Task: estimate the r2SCAN+rVV10 result for the band of the symmetric Ru-C stretch of C bonded to O and Ru (mixed with the skeletal bend at CH bonded to two C and Ru; skeletal bend at C bonded to O and Ru; one mode per cell) at the reacting site after the step Ru(chd)(CO)3 → Ru(chd)(CO)2* + CO (chd = 1,3-cyclohexadiene) on α-cristobalite SiO2(101) with 4.9 single silanols per nm² (1.6 nm² cell) (remark: the product may have lower forms).
Answer: average length of the bonds undergoing the stretching vibration 1.867 Å, Cartesian interatomic force constant along the bond 12.9 eV/Å² and weight of the assigned motion in the band 29 %

Task: estimate the r2SCAN+rVV10//rev-vdW-DF2 result for TiF₄ on Si-terminated C54 TiSi₂(111) with 5.9 preadsorbed I atoms per nm² (lateral cell area: 1.36 nm²) (remark: the same calculation in rev-vdW-DF2 missed its lab check on clean surfaces; the layer has a lower arrangement that the search missed).
Answer: surface binding energy of the adsorbate, Eb (negative if bound) -0.30 eV and change in adsorption energy relative to the clean surface (positive = weaker binding) -0.02 eV

Q: What does binary-encounter-Bethe (BEB) theory on G0W0 levels//ωB97X-D3(BJ) give for gaseous HfF2(NMe2) (name: (dimethylamido)difluorohafnium) (remark: not checked against measurements)?
A: The σ_ion (total, electron impact, 50 eV) is 13.9 Å², the σ_ion (total, electron impact, 70 eV) is 15.0 Å², the σ_ion (total, electron impact, 100 eV) is 14.9 Å², the σ_ion (total, electron impact, 200 eV) is 12.4 Å², the σ_ion (total, electron impact, 500 eV) is 7.53 Å² and the σ_ion (total, electron impact, 1000 eV) is 4.64 Å².

Task: estimate the HISS result for the (V_O + Ge_Al) complex in alpha-Al₂O₃ [R3̄c] (net spin moment: 1 μB for charge +2, 0 μB for charge +1) (remark: one charge is never the lowest (negative U); such values missed their lab check).
Answer: structural relaxation energy of the q = +2 state from the atomic positions of the q = +1 state 2.10 eV, Huang-Rhys parameter for charge state +2, from the relaxed geometry of charge state +1 50, effective phonon energy at charge +2, +2/+1 configuration coordinate 37 meV, structural relaxation energy of the q = +1 state from the atomic positions of the q = +2 state 1.94 eV, Huang-Rhys parameter for charge state +1, from the relaxed geometry of charge state +2 57 and effective phonon energy at charge +1, +2/+1 configuration coordinate 29 meV

Task: estimate the r2SCAN+rVV10 result for the NbN/o-Hf₀.₅Zr₀.₅O₂/NbN stack in short circuit ((001)-oriented Pca2_1 film, Nb-terminated (111) electrodes) (8 cation planes thick, ordered alloy, rock-salt NbN strained to fit the film, abrupt single-domain model, polarization counted from cubic fluorite, polarized from bottom to top, with one O moved from the film's outermost layer into the electrode at the top interface, one per 79 Å², neutral cell) (remark: not checked against measurements; an electrode reconstructed).
Answer: Bader electron transfer from the defect to the bottom electrode atoms 0.03, Bader electron transfer from the defect to the top electrode atoms -0.66, Bader atomic charge of the relocated O -1.38 e and moved O depth into the electrode from its first metal plane 1.60 Å

Q: What does B3LYP-D4/C-PCM with 12 explicit outer waters give for Ce(C₁₀H₁₂N₂O₈)(H₂O)₂⁻ (aq) (dodecahedral, doublet, ligand bound by 2 amine N and 4 carboxyl O; ligand, in any protonation state: ethylenediaminetetraacetate)?
A: The average distance from cerium to the coordinated carboxyl oxygen is 2.464 Å, the mean cerium–amine nitrogen bond length is 2.780 Å, the mean cerium–oxygen distance for inner-sphere water ligands is 2.603 Å, the number of hydrogen bonds donated to outer-sphere water molecules is 3 and the number of hydrogen bonds donated to the solute by outer-shell water molecules is 11.

Q: What does r2SCAN give for substitutional Ta on the Si site at a perfect screw dislocation in SiC [F4̄3m] (Burgers vector 1/2⟨110⟩, line along ⟨110⟩, core structure: glide set, reconstructed with a double period, one defect per 12.3 Å of line) (remark: not checked against measurements)?
A: The (+1/0) transition level above the bulk valence band maximum for the defect at the dislocation core is 1.59 eV.

Q: What does r2SCAN+rVV10//rev-vdW-DF2 give for the F-transfer step from adsorbed CF₃C(O)O to the Rh(100) surface, CF₃C(O)O* → CF₂C(O)O* + F* (remark: not checked against measurements)?
A: The reaction energy at infinite separation of the adsorbed species is -0.50 eV.

Task: estimate the HSE06 result for K on In's site in zinc-blende InSb [F-43m] (remark: a further charge may be stable; this method missed its lab check).
Answer: single stable charge state of the dopant 0.00 e

Q: What does HSE06 ΔSCF on r2SCAN+rVV10 geometries give for an N atom (in Cl2H3N2Si; bonded to 2 H and N; accepting an H bond from N, donating an H bond to N) of the adsorbed product of the step N-SiCl3* + N2H4 → N-SiCl2(NHNH2)* + HCl (earlier: SiCl4 binds at N-H and loses Cl as HCl) on β-Si₃N₄ (0001) facet functionalized with NH₂ at 6.0/nm² and NH at 6.0/nm² (adsorption density 0.67 nm⁻²) (remark: not checked against measurements; the product may have lower forms)?
A: The N 1s XPS chemical shift referenced to the N atom bonded to N and 2 H in the free N₂H₄ molecule is -1.48 eV.

Task: estimate the r2SCAN result for Ti on Ta's site in amorphous Ta39Al14N47 (mean over sites) (remark: not checked against measurements; a learned potential made the glass).
Answer: E_f of the substitutional defect relative to bulk Ti and bulk Ta -1.01 eV

Q: What does ωB97X-D3(BJ) give for the silylation channel of the gas-phase TaI₅ + Si₂H₆ reaction leading to Ta(SiH₃)I₄ + SiH₃I?
A: The reaction entropy ΔSr (298 K, 1 bar) is 10.3 J/(mol K).

Task: estimate the B3LYP-D4/C-PCM with no outer waters result for the aqueous [Cr(C₂H₇O₇P₂)(H₂O)₅]²⁺ ion (octahedral, quartet, ligand bound by 1 phosphoryl O, protonated at alcohol O and phosphoryl O ×3; ligand, in any protonation state: 1-hydroxyethane-1,1-diphosphonate).
Answer: Cr–O_phosphoryl distance 1.900 Å, shortest Cr–OH2 bond length 1.982 Å and longest Cr–OH2 bond length 2.029 Å

Task: estimate the HSE06 (relaxed in HSE06) result for Cl at an interstitial site in amorphous In-Zn oxide (In:Zn = 2:1 at. ratio) (site where it sits as a chloride ion in charge state -1, Cl bonded to Zn at 2.23 Å and In at 2.79 Å, EF at the CBM, relative to ½Cl₂) (remark: a learned potential made the glass; not checked against measurements; one site in one model).
Answer: energy of formation for charge state -1 -0.45 eV

Q: What does r2SCAN give for H hopping between interstitial positions in CoSi₂ [Fm3̄m] (highest saddle point along the three-dimensional migration path, H adjacent to 2 Co and 2 Si) (remark: rough, from a coarse k-mesh)?
A: The Ω_rel is 3.3 Å3.

Task: estimate the r2SCAN+rVV10 result for a 3-atom Co cluster on bare Si0.5Ge0.5(100), with buckled dimers (p(2×2)) (lowest form found, including any reaction with the surface) (remark: this method missed its lab check; an atom lies within the surface; it reacts with the surface, and a lower structure may well be missing).
Answer: energy gain per atom on clustering of isolated adatoms (positive if clustering is favourable) 0.15 eV and E_bind per atom, free-atom reference (positive = stable) 4.16 eV

Task: estimate the r2SCAN+rVV10 result for a free-standing fluorite (Fm-3m) CeO₂(100) slab with 4 cation layers (clean surface) (remark: not checked against measurements).
Answer: surface energy σ (mean of both faces) 1.89 J/m^2, energy referenced to bulk c-fluorite (Fm-3m) 866.4 meV per cation and absolute difference in E_vac between the top and bottom surfaces 0.01 eV

Task: estimate the HSE06 result for Ca on Ga's site next to Sn on Ga's site in wurtzite GaN [P63mc] (charge +1, spin 1/2, about C1 symmetry, nucleus: Ga with 4 N at 1.92 to 1.99 Å, 1.99 Å from the atom with the most spin).
Answer: nuclear quadrupole coupling constant (NQCC) of gallium-69 26.8 MHz, electric field gradient asymmetry parameter 0.35, spin density integrated over the atom's Voronoi cell -0.006 electrons, net s-electron spin within the atom's projector augmented-wave sphere -0.005 electrons, atomic p spin population ρp (PAW sphere) -0.011 electrons and atomic d spin population ρd (PAW sphere) 0.008 electrons

Task: estimate the rev-vdW-DF2 result for an ordered monolayer of the thiol C4H10S (R-SH → RS* + H*, R = butyl, H* on a surface anion) on uncovered β-Ga₂O₃ (010) surface (molecular coverage 4.37 nm⁻², 3 per periodic cell) (remark: this kind of calculation missed its lab check; such tilts were far too large).
Answer: average tail tilt angle from the surface normal 35.7 °

Q: What does DD-RSH-CAM give for Pt_Zr in ordered Hf₀.₅Zr₀.₅O₂ [P2₁] (ordered phase of the alloy) (remark: spin-orbit coupling matters here, and is left out; less sure for a partly filled d or f shell; the carriers may be the host's own; a charge may not be stable)?
A: The (1+/3+) charge transition level above the VBM is 1.44 eV and the (1+/3+) charge transition level below the CBM is 5.28 eV.

Task: estimate the harmonic transition-state theory on rev-vdW-DF2 result for the reaction Mo(CH2CHCH2)Cp(CO)2* + H* → MoCp(CO)2* + CH3CHCH2* on Mo(321) (remark: this method missed its lab check on barriers; the saddle is only one stage's, and another may be higher; the barrier may be far too high, as the path may not begin at the reactant's lowest pose; DFT didn't follow the whole path).
Answer: log10 of the reverse rate constant in s⁻¹ at 300 °C, per site at unit coverages -1.2

Task: estimate the rev-vdW-DF2 on r2SCAN+rVV10 geometries result for one Ga atom on free-standing monolayer h-BN with a 21.8° tilt boundary of pentagons and heptagons, with N-N bonds (remark: the same calculation in r2SCAN+rVV10 missed its lab check).
Answer: adsorption energy at the most stable site, relative to the isolated atom (positive = bound) 0.62 eV, energy at the penetration transition state, referenced to the free atom 1.95 eV, energy relative to an adatom on the pristine sheet at its deepest site -0.31 eV and transition-state energy for passing through the sheet, relative to an adatom on the pristine sheet 2.26 eV

Task: estimate the LC-ωPBE-D3(BJ)/SMD//B3LYP-D4 result for the Sn(OH)₃-OGa(OH)₂(H₂O) cluster (model of an In-, Ga-, Zn- or Sn-based oxide such as IGZO or ITO) undergoing Sn-O bond cleavage by HF in aqueous solution (explicit solvation by 3 further H2O, 1 mol dm⁻³ etchant, mechanism in which the metal first coordinates the new ligand) (remark: this method missed its lab check; the change with temperature is unreliable; the metal has fewer neighbors than in many solids, so may react far more easily than its film; the metal may hold too few waters; ωB97M-V's barriers on metals are below measured ones; forms with a further bridge, which can be much lower, were left out).
Answer: per-bond log10 TST rate (rate in s⁻¹) for 1 M etchant at T = 80 °C 5.4

Task: estimate the HSE06 on r2SCAN geometries result for an O atom (bonded to 2 In and 2 Zn; 3.68 Å from the defect) at an O vacancy with one H 3.5 Å away (charge -1; as H on metal; the missing O was bonded to 1 In and 3 Zn; the metals nearest to the vacant site are Zn at 1.5 Å, Zn at 2.0 Å, Zn at 2.1 Å, In at 2.1 Å and In at 3.5 Å) in amorphous In-Zn oxide (In:Zn = 1:3) (remark: such values missed their lab check; a learned potential made the glass; it may ionize in a larger cell; metals trap two of the electrons, and in HSE06 such forms are almost never as stable as charge +1; the sign means little, as η is near 1).
Answer: ¹⁷O quadrupole coupling constant (C_Q) -2.13 MHz

Q: What does r2SCAN give for an O atom (bonded to 3 In; 2.95 Å from the defect) at interstitial H (charge -1; as H on metal; nearest metals Ga at 1.8 Å, In at 1.9 Å, In at 3.0 Å, In at 3.6 Å and In at 3.7 Å) in a-InGaO (In:Ga = 1:1) (remark: not checked against measurements; a learned potential made the glass; usually not the lowest form at this charge; includes a lasting rearrangement of the glass; without the cell's charged background, about 0.2 eV higher per unit of positive charge; with the core hole its sign may differ)?
A: The O 1s XPS binding energy shift (initial-state approximation) referenced to the mean of all O sites in the defect-free film is -0.72 eV and the O 1s binding energy shift in the initial-state approximation, relative to the same atom without the defect is -0.30 eV.

Q: What does r2SCAN give for a Ga atom (bonded to 4 O; 2.91 Å from the defect) at interstitial H (charge -1; as H on metal; nearest metals Zn at 1.6 Å, Ga at 1.8 Å, Ga at 2.9 Å, Zn at 3.1 Å and Zn at 3.2 Å) in amorphous Ga-Zn oxide (Ga:Zn = 2:1) (remark: not checked against measurements; a learned potential made the glass; usually not the lowest form at this charge; without the cell's charged background, about 0.2 eV higher per unit of positive charge; with the core hole its sign may differ)?
A: The Ga 1s XPS binding energy shift (initial-state approximation) referenced to the mean of all Ga sites in the defect-free film is -0.10 eV and the Ga 1s binding energy shift in the initial-state approximation, relative to the same atom without the defect is -0.01 eV.

Task: estimate the HSE06-D3(BJ) on r2SCAN+rVV10 geometries result for a parallel bilayer of GaSe-type AlSe on ZrS₂ in AbC BccB stacking (stacking notation starts at the bottom, capitals mark anions, common in-plane lattice imposed on the layers) (remark: not checked against measurements).
Answer: Δφ (electrostatic potential in vacuum, above minus below) 31.0 mV

Q: What does rev-vdW-DF2 give for the H-transfer step from adsorbed (CH₃)₂NNH₂ to the Ni(111) surface, (CH₃)₂NNH₂* → CH₃N(CH₂)NH₂* + H*?
A: The C–H distance in the transition state, breaking bond is 1.57 Å, the absolute value of the transition-state imaginary frequency, frozen slab is 898 cm-1, the net Bader charge of the adsorbate at the transition state is 0.08 e and the ΔZPE‡ (forward) is -0.19 eV.

Task: estimate the LAK on r2SCAN geometries result for an O atom (bonded to 4 Zn; 2.47 Å from the defect) at an O vacancy with one H 2.2 Å away (charge -1; as H on metal; the missing O was bonded to 4 Zn; the metals nearest to the vacant site are Zn at 1.6 Å, Zn at 1.6 Å, Zn at 1.9 Å, Zn at 2.3 Å and Zn at 3.4 Å) in a-InZnO (In:Zn = 1:5) (remark: such values missed their lab check; a learned potential made the glass; it may ionize in a larger cell; metals trap two of the electrons, and in HSE06 such forms are almost never as stable as charge +1).
Answer: ¹⁷O quadrupole coupling constant (C_Q) 1.75 MHz

Q: What does PBEsol ΔSCF on r2SCAN+rVV10 geometries give for a C atom (in C8H18N2Ni; bonded to 3 H and C; C-C 1.50 Å) of the adsorbed product of the step Si-H* + Ni(iPr-amd)2 → Si-Ni(iPr-amd)* + HiPr-amd (iPr-amd = N,N'-diisopropylacetamidinato) on H-terminated Si(100)-(2×1) (one H per dimer atom) (adsorption density 0.85 nm⁻²) (remark: its lab check passed, but had no case like this; the product may have lower forms)?
A: The C 1s binding energy (referenced to the vacuum level of the adsorbate-free surface, calibrated to one measured line) is 290.44 eV.

Q: What does harmonic transition-state theory on optB88-vdW//rev-vdW-DF2 give for SiH₃CH₃(ads) → SiH₂CH₃(ads) + H(ads) on WSi₂(112) (tetragonal, Si termination, W precoverage 18.5 nm⁻²) (lateral cell area: 1.24 nm²) (remark: the same calculation in rev-vdW-DF2 missed its lab check on clean surfaces' barriers; an adsorbed state may be short-lived; the barrier may be far too high, as the path may not begin at the reactant's lowest pose; the layer is metastable; the barrier may be far too high, as the top wasn't joined to the reactant; no saddle, as the path falls straight to the products)?
A: The log10 of the reverse rate constant in s⁻¹ at 300 °C, per site at unit coverages is -1.6.

Q: What does r2SCAN give for an In atom (bonded to 6 O; 3.19 Å from the defect) at an O vacancy holding one H (charge +1; as H on metal; the missing O was bonded to 1 In and 2 Ga; nearest metals Ga at 1.9 Å, In at 2.3 Å, Ga at 2.5 Å, Ga at 2.8 Å and Ga at 3.5 Å) in a-InGaO (In:Ga = 1:2) (remark: such values missed their lab check, which had only other elements; a learned potential made the glass)?
A: The quadrupole coupling constant C_Q of ¹¹⁵In is -226 MHz and the quadrupolar asymmetry parameter ηQ is 0.52.